Simulation summary

Task: estimate the HSE06 on r²SCAN geometries result for BAs (F-43m) with Ge on 1.56% of the As sites (5.7×10²⁰ cm⁻³) (periodic array of neutral dopants, at the undoped r2SCAN lattice, no spin-orbit coupling) (remark: not checked against measurements).
Answer: doped-to-undoped band velocity ratio at the Fermi surface, corrected for supercell band folding 0.98, unfolded-band spectral weight at kF 94 %, relative Ge weight in the band's Fermi-surface states 3.4 % and band weight on replaced host atom (undoped, at FS) 0.9 %

Q: What does RPBE//rev-vdW-DF2 give for the surface reaction SiH2Cl2(a) → SiH2Cl(a) + Cl(a) on the Si termination of NbSi2(10-12) in the presence of 13.7 preadsorbed Si atoms per nm² (1.53 nm² surface supercell) (remark: not checked against measurements; the surface itself rearranges; the layer has a lower arrangement that the search missed)?
A: The ΔE of reaction with adsorbates at infinite separation is -1.10 eV.

Task: estimate the r2SCAN result for diffusion of the pair of substitutional Mg and a vacancy on Si sites in bulk C11b MoSi2 (remark: not checked against measurements).
Answer: Em 0.86 eV

Task: estimate the rev-vdW-DF2 result for solid Bi(C15H39N4Si3) (C15H39N4Si3 has SMILES C[Si](C)(C)[N-]CCN(CC[N-][Si](C)(C)C)CC[N-][Si](C)(C)C) (molecular crystal, sp. gr. R-3, Z(primitive) = 2).
Answer: ρ_calc 1.650 g/cm3, lattice constant a 16.072 Å, lattice constant c 15.350 Å and lowest zone-centre optical phonon wavenumber 28 1/cm

Task: estimate the PBEsol ΔSCF on r²SCAN+rVV10 geometries result for an O atom (in CO; bonded to C) of reacted Mo(CO)6 (split into C5MoO5 (on Cu) and CO (on Cu)) on bare Cu(100) surface (adsorption density 0.99 nm⁻²) (remark: its lab check passed, but had no case like this; other products may be lower).
Answer: binding energy of the O 1s photoemission line (zero at the Fermi level, calibrated using one measured line) 530.87 eV

Task: estimate the HSE06 result for a Se–Sb defect pair (Se_Si–Sb_Si) in silicon (charge state 0, total spin 1/2, approximate point group C3v) (remark: probably depends on the cell's size).
Answer: total spin population on the Sb atoms 0.01 electrons, total spin population on the Se atoms 0.03 electrons and total spin population on the Si atoms 0.97 electrons

Q: What does TASK give for an interfacial N-vacancy–F complex in the coherently strained Al0.25Ga0.75N/GaN(0001) heterostructure (1.0 Å into the Al0.25Ga0.75N from interface 1, the Ga face, (0001), of GaN against Al0.25Ga0.75N) (remark: one site in one model; shallow levels aren't counted)?
A: The q(EF = E_VBM), GaN is 2 e and the stable charge state at the CBM of GaN is 0.00 e.

Q: What does r2SCAN give for a Sc-on-W substitution in ditungsten nitride in I41/amd?
A: The Bader charge on Sc is 1.53 e, the magnetic moment on the Sc atom is 0 μ_B, the V_rel is 3.1 Å³ and the shortest Sc-N interatomic distance is 2.16 Å.

Task: estimate the HSE06 result for a Ga dangling bond (backed by three N) with Mg in place of the Ga near the interface of Al2SiO5 on GaN(0001) (0.8 Å into the GaN from interface 1, the Ga face, (0001), of GaN against Al2SiO5) (remark: one site in one model; a hybrid's energy for a metal is a doubtful reference; not checked against measurements).
Answer: passivation reaction energy (negative if exothermic) exchanging atoms with hcp Mg and α-Ga (Fermi level at mid-gap of GaN) -0.75 eV

Task: estimate the r2SCAN result for vacancy-mediated Rh diffusion in hafnium nitride in Fm-3m (substitutional on the Hf site, paired with V_Hf).
Answer: Bader charge on Rh at the saddle point -0.25 e, μ(Rh) at the transition state 0 μ_B, V_rel (saddle point) 5.7 Å³, d_min(Rh-N) at the TS 2.02 Å and d_min(Rh-Hf) at the TS 2.60 Å

Q: What does HSE06 give for a Ti-on-Al substitution in aluminum nitride (charge -1, spin 1, about C3v symmetry, nucleus: Al with 4 N at 1.85 to 1.92 Å, 2.93 Å from the atom with the most spin, mean of 3 alike) (remark: the isotropic part lacks core polarization)?
A: The isotropic ²⁷Al HFCC is 7.03 MHz and the b(²⁷Al) = (A∥ − A_iso)/2 is 0.37 MHz.

Q: What does transition-state theory with Eckart tunneling on ωB97M-V//ωB97X-D3(BJ) (ωB97X-V for some structures) give for the gas-phase silylation reaction NiCl2 + SiH2Cl2 → Ni(SiHCl2)Cl + HCl (remark: not checked against measurements; needs a change of spin, so may be far slower; another path, which needs no crossing of spins, may set the rate)?
A: The log10 of the high-pressure-limit rate constant (cm³ molecule⁻¹ s⁻¹) for the singlet pathway at 100 °C is -25.0, the log10 of the high-pressure-limit rate constant (cm³ molecule⁻¹ s⁻¹) for the singlet pathway at 200 °C is -22.5, the log10 of the high-pressure-limit rate constant (cm³ molecule⁻¹ s⁻¹) for the singlet pathway at 300 °C is -20.9 and the log10 of the high-pressure-limit rate constant (cm³ molecule⁻¹ s⁻¹) for the singlet pathway at 400 °C is -19.7.